Computed values

Task: estimate the r²SCAN result for Ti at the symmetric Σ5 (210)[001] tilt GB in W (bcc) (substituting for W, 1.11 solute atoms per nm²).
Answer: d$_{min}$(Ti-W) 2.76 Å, Bader charge on the titanium solute 1.31 e and grain boundary expansion relative to the clean boundary, measured along the boundary normal 0.01 Å

Q: What does r²SCAN give for the Sc-decorated Σ9 (114)[1$\bar{1}$0] symmetric tilt grain boundary in bcc Mo (substituting for Mo, 1.19 solute atoms per nm²)?
A: The d$_{min}$(Sc-Mo) is 2.82 Å, the Bader charge on the scandium solute is 1.54 e and the grain boundary expansion relative to the clean boundary, measured along the boundary normal is 0.05 Å.

Q: What does r²SCAN+rVV10 give for a 3-atom In cluster on Ag(111) (lowest flat-lying form)?
A: The shortest In-In bond length in the cluster is 2.99 Å, the nearest-neighbor distance to a surface Ag atom is 2.81 Å, the net Bader charge of the cluster is 0.72 e, the sum of the Hirshfeld spin moments of the cluster atoms is 0.0 μ_B and the cluster adhesion energy referenced to the unrelaxed gas-phase cluster in its supported shape (positive means bound) is 5.01 eV.

Task: estimate the LAK ΔSCF on r²SCAN geometries result for an In atom (neighbours O at 2.08, 2.09, 2.12, 2.17 and 2.19 Å; nearest metal Zn at 3.26 Å; 2.47 Å from the defect) at an O vacancy (charge +2; the missing O was bonded to 3 In; nearest metals In at 2.5 Å, In at 2.6 Å, In at 2.6 Å, In at 3.4 Å and In at 3.4 Å) in a-In-Zn-O (cation ratio In:Zn = 5:1) (remark: not checked against measurements; a learned potential made the glass; without the cell's charged background, about 0.2 eV higher per unit of positive charge).
Answer: In 3d core-level binding energy shift relative to the In average in the defect-free film 0.24 eV

Q: What does TASK give for an O-vacancy defect with NH added, near the a-HfO$_2$/a-InGaZn$_4$O$_7$ heterointerface (0.2 Å into the amorphous HfO2 from interface 1) (remark: one site in one model; one charge is only metastable; the glass itself may hold the carrier; the passivant doesn't stay bonded at the defect; the defect moves or rebonds away from this site; a nearby site is lower; a lower state of another sort isn't counted; includes a wider rearrangement of the stack; an unsure charge correction; the same calculation in HSE06 missed its lab check)?
A: The E(+6/+5) − E$_V$, with E$_V$ of amorphous InGaZn$_4$O$_7$ is -0.26 eV.

Task: estimate the transition-state theory on RPBE with PBEsol's prefactor result for one In adatom at the A step of Hf(0001), the step with a square microfacet (remark: the same calculation in r2SCAN+rVV10 missed its lab check on barriers; the slab's magnetism may be an artefact).
Answer: intralayer hop rate per path on the terrace, 25 °C 2.1e+10 s⁻¹ and intralayer hop rate per path on the terrace, 100 °C 5.4e+10 s⁻¹

Q: What does r²SCAN give for a Zn atom (with a share of the trapped electrons; neighbours O at 1.98 and 1.99 Å; nearest metal Zn at 2.36 Å; 1.65 Å from the defect) at an O vacancy (charge 0; the missing O was bonded to 1 In and 3 Zn; nearest metals Zn at 1.6 Å, Zn at 2.1 Å, Zn at 2.3 Å, In at 2.6 Å and Zn at 3.3 Å) in a-In-Zn-O (cation ratio In:Zn = 1:5) (remark: a learned potential made the glass)?
A: The increase in s-electron count within the atomic sphere relative to the same atom without the defect is 0.14.

Task: estimate the PBE0-D3(BJ) on r²SCAN+rVV10 geometries result for the reaction B-C + HBr → B-Br + H-C of one molecule with one B-C bond in SiBCN glass (H atomic fraction 8%, model stoichiometry Si$_{28}$B$_{24}$N$_{54}$C$_8$H$_{10}$) (mean over 3 typical bonds) (remark: the same calculation in r2SCAN+rVV10 missed its lab check on reaction energies; the glass is a bond-switching model; this glass's gap and easiest reactions may be those of defects; many such bonds gave no path).
Answer: product-state energy with the free molecule plus empty glass as the zero of energy (negative = more stable) 0.34 eV